Sr3Nb2O8 [R-3m]
functional: r²SCAN, without spin-orbit coupling, over all directions
average electron effective mass: 0.46 m_e

CrTi3S6 [R-3]
functional: r2SCAN
compression modulus: 65 GPa

rhombohedral Ca2Hf7O16 [R-3]
functional: HSE06, on the structure from r²SCAN
ion-clamped dielectric constant from the HSE06 hybrid functional: 3.98

tetragonal Cu3BSe4 [I-42m]
functional: r2SCAN
enthalpy of formation: -0.23 eV/atom

MgZrO3 [R3c]
functional: Boltzmann equation in the hybrid HSE06
relative coherence contribution to the lattice thermal conductivity at 300 K (HSE06): 3.72 %
ratio of κL along the most conductive direction to that along the least conductive at 300 K (Boltzmann transport, HSE06): 1.12
lowest directional lattice thermal conductivity at 300 K from the Boltzmann transport equation with HSE06: 9.89 W/mK
mean relative phonon linewidth at 300 K (HSE06): 1.6 %
orientationally averaged κph at T = 300 K from the BTE with HSE06 force constants: 10.30 W/mK

orthorhombic Ba2SmInSe5 [Cmc21]
functional: r²SCAN+rVV10
density: 5.73 g/cm^3
energy relative to the most stable decomposition products: -11 meV atom⁻¹

Ga2Te3 [Cc]
functional: PBEsol
max. thickness-shear k²: 0.6 %
largest transverse piezoelectric stress coefficient e31,f of a film clamped in plane: 0.16 C/m²
max. harvester FoM e31,f²/ε: 0.2 GPa

tetragonal LaIrGeSi2 [I4mm]
functional: r2SCAN
magnetic moment: 0.00 Bohr magnetons per atom

rhombohedral Ce3VO6 [R-3]
functional: r²SCAN+U
density: 6.22 g/cm^3
energy relative to the most stable decomposition products: 60 meV atom⁻¹
density of states at the Fermi level: 1.06 per eV per atom

tetragonal AgCuCdSiTe4 [I-4]
functional: r²SCAN+rVV10
LTC in the direction of easiest heat flow at 300 K from the phonon Boltzmann equation at the r2SCAN level: 2.06 W/mK

K2HgSnSe4 [I-42m]
functional: HSEsol
calculated energy gap: 2.43 eV
measured: K2HgSnSe4 (tetragonal): band gap 2.01 eV

BaSn2S3 [P21/m]
functional: Boltzmann equation in r²SCAN+rVV10
off-diagonal share of the lattice thermal conductivity at 300 K from r2SCAN Boltzmann transport: 22.77 %
ratio of largest to smallest principal lattice thermal conductivity at 300 K from the phonon Boltzmann equation at the r²SCAN level: 1.09
minimum over directions of the lattice thermal conductivity κl at 300 K from r2SCAN Boltzmann transport: 0.91 W/mK
mean relative phonon linewidth at 300 K (BTE, r2SCAN): 3.59 %
mean κ_lat at T = 300 K obtained by solving the phonon Boltzmann equation with r2SCAN force constants: 0.94 W/mK

WO3 [P4/nmm]
functional: r2SCAN
magnetic moment: 0.00 Bohr magnetons per atom

tetragonal Sc4RuAl3 [P4/mmm]
functional: isotropic Eliashberg theory in r²SCAN
isotropic Eliashberg Tc: 0.0 K

TiAsTe [Immm]
functional: r²SCAN+rVV10
compression modulus: 92 GPa

rhombohedral Zn2InSbO6 [R3]
functional: r²SCAN, harmonic
single-axis r.m.s. atomic displacement √⟨u²⟩ of In at T = 298 K (r2SCAN meta-GGA): 0.0644 angstrom

tetragonal Ti2MoZn [P4/mmm], (110) slab
functional: r²SCAN+rVV10
surface energy γ: 2.41 J m⁻²

tetragonal Sr2NbO4 [I4/mmm], (001) slab
functional: PBEsol
work function Φ: 1.90 eV

monoclinic RbCO2N5 [Cc]
functional: r²SCAN+rVV10
magnetic moment: 0.00 Bohr magnetons per atom

rhombohedral Hf2ZrC2 [R-3m]
functional: r2SCAN
density: 10.32 g/cm^3
energy relative to the most stable decomposition products: 46 meV atom⁻¹
cohesive energy Ec: 7.63 eV/atom
density of states at the Fermi level: 0.49 per eV per atom

monoclinic CoMnV4O12 [C2]
functional: r²SCAN+U
density: 3.43 g/cm^3
energy relative to the most stable decomposition products: -2 meV atom⁻¹

Sc5Si2S2 [Cmce]
functional: r2SCAN
compression modulus: 94 GPa

Co3Al4 [R-3m]
functional: Meep, on r²SCAN
wire-grid PER at 365 nm: 18.5 dB
wire-grid polarizer transmittance at 365 nm: 67 %

Rb3In2Sb2 [Immm]
functional: r²SCAN+rVV10
compression modulus: 19 GPa